crystal & space group & functional & density [g/cm³] & cohesive energy (E$_{coh}$) [eV per atom] \\
\hline
Ba2MgMoO6 & Fm-3m & r²SCAN & 6.14 & 5.74 \\